Computed values

tetragonal ordered In0.2Ga0.8Sb (I-4, tetragonal), Pb_Ga, sublattice concentration 1/12
functional: DFT (r2SCAN)
energy of substitution: 1.3 eV

trigonal ordered SnS1.8Se0.2 (P3m1, trigonal), Ge_Sn (site 5 of 5), sublattice concentration 1/15
functional: DFT (LDA)
remark: doubtful: it includes the strain energy of another functional's geometry
energy of substitution: 0.6 eV

rhombohedral Al9CaSr2 (R-3m, rhombohedral), Y_Sr, sublattice concentration 1/8
functional: DFT (r2SCAN)
energy of substitution: -0.6 eV

Ni5Cu3In4 (P2/m), Ge substituting for In (next to 3 Cu and 7 Ni), 1 in 8
functional: DFT (r2SCAN)
energy of substitution: -0.7 eV